DFT results

compound  symmetry  system  theory  remark  result
BAs containing 10^19.67 Be atoms/cm³, grown at 875 °C and anion richness 0.6 (0 = anion-poor, 1 = anion-rich)  -  -  VASP (PBEsol)  an upper limit  log10 of the compensating charge per cm³ 12
GaAs:Be (40% AlAs, [Be] = 10^19 cm⁻³, growth temperature 650 °C, anion share 0.3)  -  -  Ours   (r2SCAN)  in holes, at the solubility limit  log10 of the doping limit per cm³ 19.35
ZrTcP  P-62m  (11-21) surface  RPBE  on the ZrP side of (11−21), nearest to Tc  barrier to splitting gaseous N2 in RPBE 0.39 eV; barrier to splitting adsorbed N2 in RPBE 0.87 eV; transition-state energy for splitting N2 in RPBE 0.39 eV; energy of N2's fragments side by side in RPBE -1.22 eV
chromium disilicide (CrSi$_2$)  I4/mmm, #139  (110) surface plane, NSP calculation  DFT-PBE  -  surface energy 2.0 J/m2